Experiment gives Cu2SiS3 (Cc) a thermal conductivity of 1.2 W/(m K) (low-temperature allotrope, polycrystal, 298 K).
Task: estimate the r²SCAN result for monoclinic Cu2SiS3.
Answer: BTE-calculated LTC along the a axis at 300 K using r2SCAN 4.85 W/mK, κ_lat,b (300 K, BTE, r2SCAN) 4.20 W/mK, lattice thermal conductivity κ_L in the c direction at 300 K from the phonon BTE with the r2SCAN functional 4.73 W/mK, mean free path above which phonons carry half of the heat at 300 K (Boltzmann transport, r²SCAN) 124.5 nm, isotopically pure average lattice thermal conductivity at 300 K (r2SCAN, BTE) 4.54 W/mK and four-phonon (4ph) share of scattering among the phonons responsible for heat transport at 300 K from the Peierls–Boltzmann equation in r2SCAN 13.2 %

Task: estimate the r²SCAN result for hexagonal RbYTe2 in P6_3/mmc.
Answer: BTE-calculated LTC along the a axis at 300 K using r2SCAN 2.80 W/mK, κ_lat,b (300 K, BTE, r2SCAN) 2.80 W/mK, lattice thermal conductivity κ_L in the c direction at 300 K from the phonon BTE with the r2SCAN functional 1.48 W/mK, mean free path above which phonons carry half of the heat at 300 K (Boltzmann transport, r²SCAN) 14.3 nm, isotopically pure average lattice thermal conductivity at 300 K (r2SCAN, BTE) 2.39 W/mK and four-phonon (4ph) share of scattering among the phonons responsible for heat transport at 300 K from the Peierls–Boltzmann equation in r2SCAN 11.3 %

Q: What does r2SCAN+rVV10 give for orthorhombic CuSe3Br in Pmna?
A: The BTE-calculated LTC along the a axis at 300 K using r2SCAN is 1.10 W/mK, the κ_lat,b (300 K, BTE, r2SCAN) is 0.64 W/mK, the lattice thermal conductivity κ_L in the c direction at 300 K from the phonon BTE with the r2SCAN functional is 1.38 W/mK, the mean free path above which phonons carry half of the heat at 300 K (Boltzmann transport, r²SCAN) is 21.6 nm, the isotopically pure average lattice thermal conductivity at 300 K (r2SCAN, BTE) is 1.05 W/mK and the four-phonon (4ph) share of scattering among the phonons responsible for heat transport at 300 K from the Peierls–Boltzmann equation in r2SCAN is 10.0 %.

Task: estimate the r²SCAN result for monoclinic LaSe2 in P2_1/c.
Answer: BTE-calculated LTC along the a axis at 300 K using r2SCAN 2.27 W/mK, κ_lat,b (300 K, BTE, r2SCAN) 2.32 W/mK, lattice thermal conductivity κ_L in the c direction at 300 K from the phonon BTE with the r2SCAN functional 2.03 W/mK, mean free path above which phonons carry half of the heat at 300 K (Boltzmann transport, r²SCAN) 14.3 nm, isotopically pure average lattice thermal conductivity at 300 K (r2SCAN, BTE) 2.24 W/mK and four-phonon (4ph) share of scattering among the phonons responsible for heat transport at 300 K from the Peierls–Boltzmann equation in r2SCAN 7.5 %